Computed values

Task: estimate the rev-vdW-DF2//r2SCAN+rVV10 result for the reaction [C6H6N]* + Ru(cymene)(chd) → [C6H6N]Ru(cymene)* + chd (Ru(cymene)(chd) = (1,3-cyclohexadiene)(p-cymene)ruthenium) at a full inhibitor layer of aniline (bound by aniline → C6H6N* + ½ H2; 4.5 per nm²) on pristine TiN(100) (1.78 nm² cell) (remark: not checked against measurements; from a constrained structure, not a true saddle).
Answer: transition-state energy (relative to the separated reactants) 6.05 eV and activation barrier (from the adsorbed state) 6.60 eV

Task: estimate the HSE06-D3(BJ)//r2SCAN+rVV10 result for the reaction MoO2Cl2 → MoO2Cl* + Cl* at a full inhibitor layer of butanethiol (bound by BuSH + OH* → C4H9S* + H2O; 3.8 per nm²) on hydroxylated monoclinic HfO2(-111), with 2.3 terminal OH and 2.3 bridging OH per nm² (1.31 nm² cell) (remark: not checked against measurements; the top may be a constrained point on the way into the layer; the top of the way in, as none of the reaction's own was located).
Answer: transition-state energy (relative to the separated reactants) -0.52 eV

Task: estimate the optB88-vdW//r2SCAN+rVV10 result for the reaction [C4H9S]* + Mo(PhEt)2 → [C4H9S]Mo(PhEt)* + PhEt (Mo(PhEt)2 = bis(ethylbenzene)molybdenum) at a full inhibitor layer of butanethiol (bound by BuSH → C4H9S* + ½ H2; 6.1 per nm²) on bare (110) face of tungsten (1.48 nm² cell) (remark: not checked against measurements; a structure isn't fully relaxed; from a constrained structure, not a true saddle; its electronic state is in doubt).
Answer: transition-state energy (relative to the separated reactants) 9.19 eV

Q: What does transition-state theory on rev-vdW-DF2//r2SCAN+rVV10 give for MoO2Cl2 adsorbed on a full inhibitor layer of butanethiol (bound by BuSH → C4H9S* + ½ H2; 5.7 per nm²) on Ru(0001)-(2×2)-O (0.25 ML, hcp sites) (1.76 nm² cell) (remark: not checked against measurements; with estimated vibrations)?
A: The log10 of the rate constant of molecular desorption in s⁻¹ (250 °C) is 13.0.

Task: estimate the ωB97M-V//r2SCAN+rVV10 result for tricarbonyl(trimethylenemethane)ruthenium adsorbed on a full inhibitor layer of (dimethylamino)trimethylsilane (bound by SiMe3(NMe2) + H* → SiC3H9* + C2H7N; 2.5 per nm²) on α-cristobalite SiO2(101) surface with a single-silanol density of 4.9 nm⁻² (1.63 nm² cell) (remark: not checked against measurements).
Answer: molecular adsorption energy (negative if bound) -0.52 eV